First-principles data

Crystal  Space group  Theory  Remark  Energy of mixing from Cs2Rb2AuBr3 and Cs2Rb2AuI3 in the Cmmm structure [meV/atom]
Cs2Rb2AuIBr2  Cmmm  PBE0  doubtful: it includes the strain energy of another functional's geometry  10.28